Calculations on long-period superstructure ε-Cu3Sn with r²SCAN yield a wavelength of the dip in R(λ) of 660 nm and a reflectivity at the dip wavelength of 49 %.

With r²SCAN, we obtain for tetragonal La2YGa2 [P4/mbm, #127] a wavelength of the dip in R(λ) of 600 nm and a reflectivity at the dip wavelength of 44 %.

With r²SCAN, we obtain for cubic Ba2CaPdO6 [Fm-3m, #225] a wavelength of the dip in R(λ) of 680 nm and a reflectivity at the dip wavelength of 2 %.

With r²SCAN, we obtain for orthorhombic ZrGa [Cmcm, #63] a wavelength of the dip in R(λ) of 520 nm and a reflectivity at the dip wavelength of 39 %.